First-principles data

[rev-vdW-DF2] SnH2F2 in C2/c, at 2 GPa (remark: doubtful: it relaxed to a cell whose proportions differ from the given one's by over 8%): volume = 11.4 Å³/atom